DFT results

Experiment gives unstrained Si (Fd-3m) a hole mass of 0.49 m_e (300 K). Experiment gives unstrained Si (diamond, Fd-3m) a smallest direct gap of 3.4 eV (approximate). HSE gives monoclinic Si in C2/m (+3.6% biaxial strain in the (010) plane, other dimensions held) a calculated smallest direct gap of 1.606 eV, a m_h* (harmonic average over directions) of 0.262 m_e, a strain energy of 35.59 meV atom⁻¹ and a mean in-plane stress (negative in compression) of 7.027 GPa.
GGA-PBEsol gives L21-TiNi2Al an atomic volume of 12.4 A^3/atom.
r²SCAN gives tetragonal Mg2Co2Si in P4/mbm a bulk elastic modulus of 121 GPa.
MACE-MPA-0 (machine-learned potential) predicts that Zr2Ir3CuSi4 in P-4m2 has an atomic volume of 15.9 A^3/atom.
r²SCAN gives Ga4SbAs3 in Cm (-1.5% uniaxial strain along [001]) an atomic volume of 24.0 A^3/atom.
HSE gives trigonal Ba3NbFe2S9 in P-3m1 (at 2 GPa) a DOS near E_F (about ±0.4 eV) of 0.262 states/eV per atom, a spin polarisation in the vicinity of the Fermi level of 5.32 % and a max. atomic spin moment m_s of 3.907 Bohr magnetons.
BLYP predicts that cubic BaSrNiSbO6 in F-43m (-2% biaxial strain in the (001) plane) has a calculated E_gap of 0.00 eV.
r2SCAN-L gives tetragonal BaAg2GeSi in I4mm a formation energy per atom of -0.29 eV/atom.
DFT-LDA predicts that tetragonal DyCuNiGe2 in I-4m2 has a spin polarisation in the vicinity of the Fermi level of -88.43 % and a max. atomic spin moment m_s of 4.707 Bohr magnetons.
SevenNet-0 (machine-learned potential) predicts that karrooite (MgTi2O5) in Cmcm (+5.4% shear strain between [010] and [100]) has a strain energy of 5.155 meV atom⁻¹ and a shear stress σ_s of 2.617 GPa.
HSE gives triclinic Sc4CSeS2 in P-1 (remark: doubtful: it includes the strain energy of another functional's geometry) an energy difference ΔE with respect to the Cmmm ordered configuration of 31.86 meV atom⁻¹.
MACE-MPA-0 (machine-learned potential) predicts that tetragonal FeGa4Al in I4/mcm has a bulk elastic modulus of 70 GPa.
GGA-PBEsol gives monoclinic SnGeSi2O8 in Pm an atomic volume of 9.3 A^3/atom.
rev-vdW-DF2 gives monoclinic NiS2F2 in C2/m a formation energy per atom of -0.86 eV/atom.
N12 gives Cu2HgSnSeTe3 in Cm a formation energy per atom of -0.16 eV/atom.
GGA-PBEsol gives HfMo3N2 in P4mm a formation energy per atom of -0.78 eV/atom.